Simulation summary

| compound | space group | system | method | result |
|---|---|---|---|---|
| Cu2BaGeS4 | P3_121, No. 152 | temperature: 600, bands: hse06, doping: 19 | Boltzmann transport with scattering in proportion to the density of states (r2SCAN's bands fitted to HSE06's, with spin-orbit coupling) | Seebeck coefficient with 10¹⁹ electrons per cm³ at 600 K, with scattering in proportion to the density of states -206 μV/K; Seebeck coefficient with 10¹⁹ holes per cm³ at 600 K, with scattering in proportion to the density of states 352 μV/K |
| VO(PO4) | P4/n | - | r2SCAN, of the electrons alone, at long wavelengths | birefringence 0.282; refractive index 2.062 |
| ScO2 | C2/m, No. 12 | - | DD-RSH-CAM | theoretical excess of the least direct gap over the band gap by DD-RSH-CAM 0.15 eV |
| MAX-phase AlHf2C | - | gap: HSE06 | r2SCAN, with independent particles | thickness for an optical density of 3 at 193 nm 54 nm; film's refractive index n at 193 nm 1.80; film's extinction coefficient k at 193 nm 2.00 |
| GaMgF5 | C2/c, No. 15 | - | r2SCAN | volume 11.8 Å³/atom |
| Nb2CoMg2O8 | C2/c, No. 15 | - | HSE06 | theoretical band gap 3.85 eV |
| Sr4GeN4 | P21/c | - | r2SCAN | density 4.83 g/cm³; energy above competing phases -7 meV/atom; cohesive energy 4.14 eV/atom |
| MgGeP2O8 | C2/m, No. 12 | - | HSE06 | lattice thermal conductivity in its best direction at 300 K by the Boltzmann equation in HSE06 9.17 W/(m K) |